Simulation summary

According to r²SCAN-D4//ωB97X-D3(BJ), gaseous Ni(acac)⁺ (triplet, cation of: (acetylacetonato)nickel) (remark: the singlet is spin-contaminated, so the true gap may differ much) has a relative electronic energy of the singlet (triplet = 0) of 0.04 eV.
At the RPBE//r²SCAN+rVV10 level, tetrakis(dimethylamido)hafnium adsorbed on clean (110) surface of tungsten (in-plane cell area 1.13 nm²) (remark: not checked against measurements) shows a non-dissociative adsorption energy (negative if bound) of -0.20 eV.
At the DFT-r2SCAN level, Si on Hf's site in monoclinic HfO2 (P21/c) (charge 0, C1 symmetry, atom: the defect's Si, with 4 O as neighbours) shows a highest single-atom vibrational wavenumber with all other atoms frozen of 619 cm-1, an Einstein wavenumber along the intermediate principal axis (all other atoms fixed) of 589 cm-1 and an Einstein-oscillator wavenumber ν̃_E for one atom vibrating along its axis of smallest force constant in an otherwise rigid lattice of 497 cm-1.
According to ωB97M-V//ωB97X-D3(BJ), the gas-phase ion-pair dissociation e⁻ + W(CF₃)F₅ → W(CF₃)F₄⁺ (rearranged) + F⁻ + e⁻ (remark: not checked against measurements) has a thermochemical reaction threshold ΔE(0 K) of 10.05 eV.
According to DFT-HSE06, MnP-type PdSn (crystal structure from r2SCAN, cell edges b, a, c in order of increasing length) has a ballistic-limit conductance per cross-sectional area, current crossing the (111) plane of 0.479 ×10¹⁵ S/m².
According to B2GP-PLYP-D3(BJ)//ωB97X-D3(BJ), the reaction AgCl(N₂)(g) + e⁻ → AgCl⁺(g) + N₂(g) + 2e⁻ (remark: not checked against measurements) has a thermochemical reaction threshold ΔE(0 K) of 10.43 eV.
According to DFT-r2SCAN, an O vacancy with added H and F near the interface of amorphous Al2O3 on amorphous InGaZnO4 (0.2 Å into the amorphous InGaZnO4 from interface 1) (remark: one site in one model; a lower structure may be missing; not checked against measurements) has a binding energy (positive if bound) relative to a free H atom and a free F atom (charge +2 before and after) of 8.26 eV, a binding energy (positive if bound) relative to a free H atom and a free F atom (Fermi level at the VBM of amorphous InGaZnO4) of 8.26 eV, a binding energy (positive if bound) relative to a free H atom and a free F atom (Fermi level at mid-gap of amorphous InGaZnO4) of 8.26 eV and a binding energy (positive if bound) relative to a free H atom and a free F atom (Fermi level at the CBM of amorphous InGaZnO4) of 8.26 eV.
According to rev-vdW-DF2, CH₂CHCH₂ adsorbate on CoSi₂(111), Si-terminated has a sum of net atomic Bader charges over the adsorbate of -0.85 e, a change in work function due to adsorption of one adsorbate per 1.12 nm² of -0.66 eV and a highest-frequency harmonic mode of the adsorbate of 3056 cm-1.
According to rev-vdW-DF2, the reaction cyclo[CH2CH2CH2CHCH2CH2CHCH]* → cod* + H* on Si-terminated PtSi(011) (axes b < a < c) (cod: 1,5-cyclooctadiene) (remark: not checked against measurements) has an energy of reaction with all species adsorbed separately of 0.19 eV.
At the rev-vdW-DF2 level, the reaction Cu(cyclo[CCHCHCHCH])* → Cu* + cyclo[CCHCHCHCH]* on Al-terminated θ-CuAl2(001) (remark: this method puts whole depositions too far uphill; the surface itself rearranges) shows an energy of reaction with all species adsorbed separately of -0.02 eV.
According to RPBE//rev-vdW-DF2, an adlayer of CN on Al/Ir-terminated IrAl(110) (1.02 nm² cell) (remark: not checked against measurements) has an integral formation energy per adsorbate at 1.0 nm⁻² coverage, vs. CH₄(g), NH₃(g) and H₂(g) of 2.62 eV, an integral formation energy per adsorbate at 2.0 nm⁻² coverage, vs. CH₄(g), NH₃(g) and H₂(g) of 2.67 eV, an integral formation energy per adsorbate at 2.9 nm⁻² coverage, vs. CH₄(g), NH₃(g) and H₂(g) of 2.62 eV, an integral formation energy per adsorbate at 3.9 nm⁻² coverage, vs. CH₄(g), NH₃(g) and H₂(g) of 2.59 eV, an integral formation energy per adsorbate at 5.9 nm⁻² coverage, vs. CH₄(g), NH₃(g) and H₂(g) of 2.69 eV and an integral formation energy per adsorbate at 6.8 nm⁻² coverage, vs. CH₄(g), NH₃(g) and H₂(g) of 2.80 eV.
According to r²SCAN on HSE06 geometries, the Vac_O–Vac_O pair in bixbyite yttrium oxide (charge -1, spin 1/2, about C2 symmetry, nucleus: O with 4 Y at 2.22 to 2.34 Å, 2.34 Å from the atom with the most spin, mean of 2 alike) (remark: in a test radical the isotropic part was over 25% off the all-electron value) has an isotropic ¹⁷O HFCC of -9.91 MHz and a ¹⁷O dipolar hyperfine coupling T (A∥ = a_iso + 2T) of -2.57 MHz.
At the ωB97M-V//ωB97X-D3(BJ) level, the gas-phase dissociative electron attachment e⁻ + RuOI2 → RuI2 + O⁻ (remark: not checked against measurements; unsure, as CCSD(T) disagrees; a ground state's spin is unsure) shows a thermochemical reaction threshold ΔE(0 K) of 2.71 eV.
According to CCSD(T)//ωB97X-D3(BJ), the gas-phase electron-impact dissociative ionization BH₃ + e⁻ → H⁺ + BH₂ + 2e⁻ (remark: not checked against measurements) has a thermochemical reaction threshold ΔE(0 K) of 18.08 eV.
According to r²SCAN+rVV10//rev-vdW-DF2, the elementary step CH₃CC* + O* → CH₂CC* + OH* on Mo(110) (remark: not checked against measurements) has an energy of reaction with all species adsorbed separately of 1.30 eV.
At the DFT-r2SCAN level, a Zn atom (bonded to 4 O; 2.78 Å from the defect) at an O vacancy (charge +2; the missing O was bonded to 1 In and 3 Zn; nearest metals Zn at 2.1 Å, In at 2.2 Å, Zn at 2.7 Å, Zn at 2.8 Å and Ga at 3.3 Å) in amorphous InGaZnO4 of low density (5.53 g/cm³) (remark: not checked against measurements; a learned potential made the glass; without the cell's charged background, about 0.2 eV higher per unit of positive charge; with the core hole its sign may differ) shows a Zn 1s XPS binding energy shift (initial-state approximation) referenced to the mean of all Zn sites in the defect-free film of 0.13 eV and a ΔE_B(Zn 1s, initial state) with respect to the same site in the defect-free cell of 0.34 eV.
According to ωB97X-D3(BJ), the reactant complex of the gas-phase insertion NbH3Cp2 + SiH2 → NbH2(SiH3)Cp2 (singlet spin state) has a S − ΣS(free reactants) at 298 K, 1 bar of -156.0 J/(mol K) and a Hirshfeld fragment charge (first reactant) of 0.36 e.
According to DLPNO-CCSD(T)/CBS//B3LYP-D4 plus ωB97M-V/SMD solvation, SiCl₃-Cl + H₃O⁺(aq) (acid hydrolysis, Si–Cl cleavage) (associative pathway, 3 additional explicit waters, etchant concentration 1 mol/L) (remark: this method missed its lab check; the change with temperature is unreliable; probably too high, as the hydronium must stay beside the bond) has a log10 of the reaction rate per bond in 1/s from the Eyring equation at 80 °C with 1 M etchant of -2.2 and a log10 of the reaction rate per bond in 1/s from the Eyring equation at 160 °C with 1 M etchant of -1.3.
At the r²SCAN+rVV10//rev-vdW-DF2 level, cyclo[CH(O)CHCHCHCH]* + O* → cyclo[CCH(O)CHCHCH]* + OH* on Rh(211) (remark: the same calculation in rev-vdW-DF2 missed its lab check; the slab's lower magnetic state isn't used) shows an activation energy relative to the separately adsorbed reactants of 1.39 eV.
At the HSE06-D3(BJ)//r²SCAN+rVV10 level, the reaction O-H* + PH2(tBu) → O-PH2* + isobutane (PH2(tBu) = (tert-butyl)phosphine) on amorphous Al2O3 with 7.2 OH per nm² (1.11 nm² cell) (remark: not checked against measurements; one patch of a glass that a learned potential made; other bonds change too; the slab has a lower form) shows a ΔE_rxn (separated reactants → adsorbed products) of -1.12 eV, an overall reaction energy, separated reactants to separated products of -0.66 eV and a product desorption energy of 0.46 eV.
According to r²SCAN+rVV10, the reaction Zr* + 4 F* + 2 PMe3(g) → ZrF4(PMe3)2(g) at the added Zr atom (originally bonded to 6 F) on β-ZrF₄(100) bearing one additional ZrF₄ unit (1.54 nm² slab cell) (remark: not checked against measurements) has an overall reaction energy per atom removed of 0.38 eV.
At the harmonic transition-state theory on r²SCAN+rVV10//rev-vdW-DF2 level, the decomposition of chemisorbed or physisorbed CH₃Br to surface-bound CH₃ and Br on Al/Sc-terminated Al₃Sc(111) (remark: the same calculation in rev-vdW-DF2 missed its lab check on barriers) shows a log10 k_fwd (s⁻¹) at 200 °C of 11.2, a log10 k_fwd (s⁻¹) at 300 °C of 11.7, a log10 k_fwd (s⁻¹) at 400 °C of 12.0, a log10 of the site-normalized backward rate constant in s⁻¹ at unit coverages, 300 °C of -3.9 and a log10 of the reactive sticking coefficient at 300 °C of 0.0.
At the r²SCAN-D4//ωB97X-D3(BJ) level, an intermediate of the gas-phase ligand exchange Ru(EtCp)(dmpd) + AlH3 → RuH(EtCp) + AlH2(dmpd) (singlet, with both the old and the new bonds; dmpd: 2,4-dimethylpentadienyl) (remark: not checked against measurements) shows a ΔH_298 with respect to the isolated reactants of -128.9 kJ/mol.
At the r²SCAN-D4/SMD//B3LYP-D4 level, the aqueous Ge(OH)₃-SiH₃ + HF reaction (Ge–Si cleavage, SiGe cluster model) (associative pathway, 3 additional explicit waters, etchant concentration 1 mol/L) (remark: this method missed its lab check) shows a G_rel of the reactant complex (RC) at 25 °C, with the infinitely separated reactants set to zero of 16.8 kJ/mol, a Gibbs free energy of the first intermediate (adduct) relative to the separated reactants at 25 °C of 31.7 kJ/mol, a second-intermediate free energy referenced to the free reactants (bond broken, entering group bonded to the centre, 25 °C) of 157.1 kJ/mol and a relative Gibbs energy of the post-reaction complex (25 °C, separated reactants as zero) of -8.7 kJ/mol.
According to CCSD(T)//ωB97X-D3(BJ), the unimolecular decomposition of MoF₃Cl₃(g) to MoF₃Cl₂(g) and Cl(g) (remark: not checked against measurements; some of this molecule's thresholds have a large triples correction) has a bond dissociation energy at 0 K of 1.60 eV.
At the B3LYP-D4/C-PCM with no outer waters level, aqueous [TaF2(OH)4]⁻ (octahedral, singlet) shows a minimum Ta–F bond length of 1.972 angstrom, a longest Ta–F bond length of 1.983 angstrom, a smallest Ta–O bond length to a hydroxido ligand of 1.960 angstrom and a longest Ta–OH bond length of 1.994 angstrom.
At the harmonic transition-state theory on r²SCAN+rVV10//rev-vdW-DF2 level, the reaction CH₃NH(a) → CH₃N(a) + H(a) on δ-Ni₂Si(100), Ni termination, b < a < c axis convention (remark: the same calculation in rev-vdW-DF2 missed its lab check on barriers) shows a log10 k_fwd (s⁻¹) at 200 °C of -1.5, a log10 k_fwd (s⁻¹) at 300 °C of 1.1, a log10 k_fwd (s⁻¹) at 400 °C of 2.9 and a log10 of the site-normalized backward rate constant in s⁻¹ at unit coverages, 300 °C of 4.3.
According to B2GP-PLYP-D3(BJ)//ωB97X-D3(BJ), the gas-phase dissociation SiMeF3 → SiF3 + CH3 (remark: not checked against measurements) has a bond dissociation energy at 0 K of 4.27 eV.
At the rev-vdW-DF2//r²SCAN+rVV10 level, W(NtBu)2(NMe2)2 adsorbed on α-cristobalite SiO2(101) with 2.4 OSiMe3 and 2.4 OH per nm² (coverage 0.61 per nm², intact) (remark: not checked against measurements; one of several forms of this termination) shows a ΔE_ads (negative means binding) of -0.72 eV.
According to optB88-vdW//rev-vdW-DF2, AlCl₃/RhAl(110) with mixed Al/Rh termination (remark: the same calculation in rev-vdW-DF2 missed its lab check) has a binding energy to the surface (negative if bound) of -1.94 eV and a formation energy with Al(s), HCl(g) and H₂(g) as reference states of -5.23 eV.
At the optB88-vdW//rev-vdW-DF2 level, the elementary step CCH₂OH* + O* → CCHOH* + OH* on Ru(0001) (remark: not checked against measurements) shows an energy of reaction with all species adsorbed separately of 0.33 eV.
At the CCSD(T)//PBE0-D3(BJ) level, the gas-phase reaction SnMe2(NMe2)2 → SnMe2(NMe2) + NMe2 (remark: not checked against measurements) shows a BDE_298 of 261.4 kJ/mol.